Computed values

At the PBEsol level, NiCo2Si6 (P-3m1) (-0.5% (0001) biaxial strain) shows a mean atomic volume of 12.5 A^3/atom.

At the PBE level, ScVPSb (P63mc) shows a mean atomic volume of 18.7 A^3/atom.

At the PBEsol level, B1 hafnium monocarbide (-2% strain applied along the [001] axis) shows a mean atomic volume of 12.1 A^3/atom.

At the PET-OMat-S (machine-learned potential) level, MnHfBa2O6 (P4/mmm) (remark: not the ground state) shows a mean atomic volume of 13.9 A^3/atom.

At the LDA level, CdPbH4 (P4/mmm) (under 8 GPa pressure) shows a mean atomic volume of 10.5 A^3/atom.

According to r²SCAN, D023 hafnium trialuminide (I4/mmm) (+1% (110) biaxial strain) has a mean atomic volume of 17.1 A^3/atom.

At the r²SCAN level, Cu2Ni (Fm-3m) shows a mean atomic volume of 13.2 A^3/atom.

At the PET-OMat-S (machine-learned potential) level, NbZrHfN3 (P-3m1) (ordered P-3m1 structure with 33% unlike-atom pairs) shows a mean atomic volume of 11.6 A^3/atom.